Calculated properties

OFR2 run on V₂Pt₆B (space group Fm3̄m, no. 225) finished: theoretical bandgap = 0.00 eV
r2SCAN+D3(BJ) run on monoclinic AlNbO₄ (space group C2/m, no. 12), -0.75% strain applied along the [010] axis (remark: doubtful) finished: me* = 1.35 m_0
HSE06 run on CrAl3 (space group I4/mmm), +1% uniaxial strain along [001] (remark: not the ground state) finished: theoretical bandgap = 0.00 eV
PBEsol run on MnSb₄Se₇ (space group C2/m, no. 12), spin spiral with a rotation angle of 120° finished: magnetization M = 0.00 μ_B/atom
PET-OMAD-S+D3(BJ) (machine-learned potential) run on ZrS₂Br₂ (space group C2/m, no. 12) finished: min. optical phonon freq. at Γ (imag. as negative) = 64.00 cm-1
TASK run on Hg₃GeO₄ (space group P1, no. 1) (remark: doubtful) finished: directional harmonic mean hole mass ⟨1/mh*⟩⁻¹ = 1.235 m_0
PBEsol run on Hf₂V₃Co (space group R3̄m, no. 166), pressurized to 15 GPa finished: mean atomic volume = 14.0 Å³ per atom
r2SCAN+rVV10 run on Ba₄Ir₂AuZn (space group P6̄m2, no. 187) finished: electronic density of states near the Fermi level (within about 0.2 eV) = 0.755 states/eV per atom
PBEsol run on PdSn₃P₄ (space group Pmm2, no. 25) finished: mean atomic volume = 24.2 Å³ per atom
revTPSS run on Y3Ir2AgIn3 (space group P-62m), at 4 GPa finished: electronic density of states near the Fermi level (within about 0.2 eV) = 0.611 states/eV per atom
vdW-DF2 run on SrPdSe (space group I4₁md, no. 109) finished: theoretical bandgap = 0.00 eV
PBEsol run on FeCoAl₂ (space group I4₁/amd, no. 141) finished: mean atomic volume = 11.4 Å³ per atom